Computed values

* ordered AlSb0.125As0.875 (space group F-43m, no. 216), Pd incorporated on the Al sublattice (Pd(Al)), ordered-alloy host, Wyckoff position 16e, coordinated by 3 As and 1 Sb (mean bond length 2.49 Å): DD-RSH-CAM shortest Pd–As separation, defect charge -2 2.45 Å, displacement of Pd from the lattice site in charge state -2 0.28 Å
* ordered Ga0.875Al0.125As (space group F-43m, no. 216), Pd incorporated on the Al sublattice (Pd(Al)), atomically ordered alloy: DD-RSH-CAM shortest Pd–As separation, defect charge +1 2.41 Å, displacement of Pd from the lattice site in charge state +1 0.03 Å, shortest Pd–As separation, defect charge 0 2.40 Å, displacement of Pd from the lattice site in charge state 0 0.04 Å, shortest Pd–As separation, defect charge -1 2.43 Å, displacement of Pd from the lattice site in charge state -1 0.06 Å